Within PBEsol, CdSn3Te4 (P4/mmm, no. 123) (remark: without LO-TO splitting) is found to have a highest optical phonon frequency at Γ of 114 cm⁻¹.
NaIn3 (I4/mmm, no. 139) was studied in PBEsol (remark: without LO-TO splitting), where its highest optical phonon frequency at Γ equals 171 cm⁻¹.
Within PBEsol, Ba2Ag5LaSe5S (Cm, no. 8) ((010) in-plane biaxial strain of -1%) (remark: without LO-TO splitting) is found to have a highest optical phonon frequency at Γ of 237 cm⁻¹.
ScNi4Cu (F-43m, no. 216) (at 6 GPa) was studied in r2SCAN (remark: without LO-TO splitting), where its highest optical phonon frequency at Γ equals 421 cm⁻¹.
Within PBEsol, RbMgBi (P4/nmm, no. 129) (-2.25% (110) biaxial strain, out-of-plane dimension fixed) (remark: without LO-TO splitting) is found to have a highest optical phonon frequency at Γ of 249 cm⁻¹.
Within HSE06, IrRh7 (Fm-3m, no. 225) (remark: without LO-TO splitting) is found to have a highest optical phonon frequency at Γ of 244 cm⁻¹.
Cd2Mg2S3Se (Pmm2, no. 25) was studied in r2SCAN (remark: without LO-TO splitting), where its highest optical phonon frequency at Γ equals 372 cm⁻¹.
Within r2SCAN, In4Al3As2Sb5 (R3m, no. 160) (remark: without LO-TO splitting) is found to have a highest optical phonon frequency at Γ of 349 cm⁻¹.
Ge5S4Se (I4/mmm, no. 139) was studied in PBEsol (remark: without LO-TO splitting), where its highest optical phonon frequency at Γ equals 244 cm⁻¹.
Within PET-OMat-S (machine-learned potential), ScIr2Ga (Fm-3m, no. 225) (remark: without LO-TO splitting) is found to have a highest optical phonon frequency at Γ of 275 cm⁻¹.
Within HSE06, RbTlSb2S4 (C2, no. 5) (remark: doubtful: it relaxed to a cell whose proportions differ from the given one's by over 8%; without LO-TO splitting) is found to have a highest optical phonon frequency at Γ of 348 cm⁻¹.
Within PBEsol, strontium stannate (SrSnO3) (R-3c, no. 167) (remark: without LO-TO splitting) is found to have a highest optical phonon frequency at Γ of 733 cm⁻¹.
Within r2SCAN, GaAlAsSb (R3m, no. 160) (remark: without LO-TO splitting) is found to have a highest optical phonon frequency at Γ of 365 cm⁻¹.
Mg2Zn2S3Se (P3m1, no. 156) was studied in r2SCAN (remark: without LO-TO splitting), where its highest optical phonon frequency at Γ equals 390 cm⁻¹.
Within r2SCAN, PbGe2Si2 (R3m, no. 160) (lattice parameters set to SnGe2Si2 values) (remark: without LO-TO splitting) is found to have a highest optical phonon frequency at Γ of 395 cm⁻¹.
TiNbCN (Pmm2) was studied in MACE-MPA-0 (machine-learned potential) (remark: without LO-TO splitting), where its highest optical phonon frequency at Γ equals 531 cm⁻¹.
Within MACE-MPA-0 (machine-learned potential), ScAgSSe (Cm, no. 8) ((010) in-plane biaxial strain of -1%) (remark: without LO-TO splitting) is found to have a highest optical phonon frequency at Γ of 273 cm⁻¹.
Within PBEsol, Rh2ZnAl (Fm-3m, no. 225) (-1% uniaxial strain parallel to [001]) (remark: without LO-TO splitting) is found to have a highest optical phonon frequency at Γ of 309 cm⁻¹.
Within PBEsol, YTlSSe (P-6m2, no. 187) (remark: without LO-TO splitting) is found to have a highest optical phonon frequency at Γ of 280 cm⁻¹.
Cs3TlF4 (R3m, no. 160) ((0001) in-plane biaxial strain of -2%) was studied in HSE06 (remark: without LO-TO splitting), where its highest optical phonon frequency at Γ equals 199 cm⁻¹.
wurtz-stannite Ag2CdSiS4 (+1.6% (010) biaxial strain, out-of-plane dimension fixed) was studied in r2SCAN (remark: without LO-TO splitting), where its highest optical phonon frequency at Γ equals 505 cm⁻¹.
CsErS2 (R-3m) was studied in PBEsol (remark: without LO-TO splitting), where its highest optical phonon frequency at Γ equals 259 cm⁻¹.
InGa2Te2Se (Cm) (+3% biaxial strain in the (001) plane, other dimensions held) was studied in r2SCAN+D3(BJ) (remark: without LO-TO splitting), where its highest optical phonon frequency at Γ equals 273 cm⁻¹.
InSiTe3 (P-31m, no. 162) ((0001) in-plane biaxial strain of +1.6%) was studied in MACE-MPA-0+D3(BJ) (machine-learned potential) (remark: without LO-TO splitting), where its highest optical phonon frequency at Γ equals 488 cm⁻¹.
Within r2SCAN, CaZrGeO5 (C2/c, no. 15) ((001) in-plane biaxial strain of +1.6%) (remark: without LO-TO splitting) is found to have a highest optical phonon frequency at Γ of 847 cm⁻¹.
Within PBEsol, Ta3Mo5 (Cmmm, no. 65) (remark: without LO-TO splitting) is found to have a highest optical phonon frequency at Γ of 250 cm⁻¹.
Within PBEsol, MgZrIrIn (F-43m) (-1.5% biaxial strain in the (001) plane) (remark: without LO-TO splitting) is found to have a highest optical phonon frequency at Γ of 302 cm⁻¹.
CsI2 (C2/m) (+2% biaxial strain in the (100) plane) was studied in r2SCAN (remark: without LO-TO splitting), where its highest optical phonon frequency at Γ equals 155 cm⁻¹.
Within vdW-DF2, L10 VPt (remark: without LO-TO splitting) is found to have a highest optical phonon frequency at Γ of 201 cm⁻¹.
Within PBEsol, NbIrSi (F-43m, no. 216) (remark: without LO-TO splitting) is found to have a highest optical phonon frequency at Γ of 288 cm⁻¹.
Ga3AlN2P2 (Cm, no. 8) (+0.75% uniaxial strain parallel to [010]) was studied in PET-OMat-S+D3(BJ) (machine-learned potential) (remark: without LO-TO splitting), where its highest optical phonon frequency at Γ equals 565 cm⁻¹.
Within r2SCAN, Tl2PdHgBr6 (C2/m, no. 12) (remark: without LO-TO splitting) is found to have a highest optical phonon frequency at Γ of 251 cm⁻¹.